First-principles data

crystal	space group	functional	result
Cs2SrZn2S4	C2/m	PET-MAD-S 1.6 (machine-learned potential)	enthalpy of formation -1.51 eV per atom
monoclinic CdNaRbTe$_2$	Cm	r2SCAN meta-GGA	m$_e$* 0.22 m_e
orthorhombic PtHf$_3$	Cmcm	PET-OMat-S (machine-learned potential)	arithmetic mean of the Voigt and Reuss shear moduli 33.43 GPa; Young's modulus E in the Hill approximation 92.16 GPa; ν (Hill average) 0.379; longitudinal acoustic velocity (polycrystalline average) 3.418 km s⁻¹; transverse sound velocity v$_t$ of the polycrystalline aggregate 1.511 km s⁻¹; elastic Debye temperature θ$_D$ 184.9 K
monoclinic GeIBr$_2$	C2/m	HSE06+D3	computed band gap 3.24 eV